Simulation summary

[r²SCAN molecular dynamics] originally bare monoclinic HfO2(-111) on which O has been replaced by 2 Br at 3.1 per nm², recoil ejection of Hf from the surface, kick along the outward normal to the Hf atom, which has 5 Hf-O and 2 Hf-Br bonds to the surface and lies 2.43 Å below the highest atom, 1.31 nm² cell at 0 K, one trajectory after a recoil of 18.24 eV (remark: may be off, as the trajectory didn't conserve energy well): HfBr2O exit angle relative to the normal as it clears the surface = 15 °, translational kinetic energy of HfBr2O parallel to the surface at the moment of escape = 0.13 eV, kinetic part of the HfBr2O rovibrational energy at escape = 1.81 eV, E_kin of the slab at the instant the ejected HfBr2O clears the surface = 1.92 eV, largest slab-atom displacement at the moment the ejected HfBr2O comes clear = 0.75 Å
[r²SCAN molecular dynamics] initially clean Al(111) surface with Br at a coverage of 1.2 × 10¹⁴ cm⁻², recoil ejection of Br from the surface, kick along the outward normal to the Br atom, which has 1 Br-Al bond to the surface and is outermost, 0.83 nm² cell at 0 K, one trajectory after a recoil of 3.66 eV: BrAl exit angle relative to the normal as it clears the surface = 1 °, translational kinetic energy of BrAl parallel to the surface at the moment of escape = 0.00 eV, kinetic part of the BrAl rovibrational energy at escape = 0.81 eV, E_kin of the slab at the instant the ejected BrAl clears the surface = 0.08 eV, largest slab-atom displacement at the moment the ejected BrAl comes clear = 0.23 Å
[r²SCAN molecular dynamics] reconstructed amorphous InGaZnO4 with OH, plus 5.2 HF per nm², recoil ejection of Zn(OH2) from the surface, kick along the outward normal to the group Zn(OH2) as a whole, which has 2 Zn-O and 2 Zn-F bonds to the surface and whose Zn lies 2.09 Å below the highest atom, 1.16 nm² cell at 0 K, one trajectory after a recoil of 14.45 eV (remark: may be off, as the trajectory didn't conserve energy well; a learned potential made the glass): ZnF(OH2) exit angle relative to the normal as it clears the surface = 28 °, translational kinetic energy of ZnF(OH2) parallel to the surface at the moment of escape = 0.16 eV, kinetic part of the ZnF(OH2) rovibrational energy at escape = 1.77 eV, E_kin of the slab at the instant the ejected ZnF(OH2) clears the surface = 1.90 eV, largest slab-atom displacement at the moment the ejected ZnF(OH2) comes clear = 2.09 Å
[r²SCAN molecular dynamics] AlN(0001) terminated by NH2 on 75 % and NH3 on 25 % of the top-layer Al atoms, recoil ejection of Al(NH3) from the surface, kick along the outward normal to the group Al(NH3) as a whole, which has 3 Al-N bonds to the surface and whose Al lies 2.54 Å below the highest atom, 1.00 nm² cell at 0 K, one trajectory after a recoil of 23.66 eV: ejection angle from the surface normal as the Al clears the surface = 5 °, E∥ of Al as it clears the surface = 0.01 eV, slab KE as Al clears the surface = 2.08 eV, largest displacement of any substrate atom when the aluminum atom breaks free of the surface = 0.76 Å